DFT results

Calculations on an O atom (neighbours Ga at 1.84 Å (which has 4 O), Ga at 1.93 Å (4 O), Zn at 2.11 Å (5 O), In at 2.39 Å (4 O); 2.43 Å from the defect) at an O vacancy holding one H (charge +1; as H on metal; the missing O was bonded to 3 In and 1 Ga; nearest metals In at 1.9 Å, In at 2.1 Å, Ga at 2.4 Å, In at 2.4 Å and Ga at 3.3 Å) in InGaZnO$_4$ with an amorphous structure with r2SCAN (remark: such values missed their lab check; a learned potential made the glass; includes a lasting rearrangement of the glass) yield a C_Q(¹⁷O) of -3.32 MHz and a quadrupolar asymmetry parameter η$_Q$ of 0.39.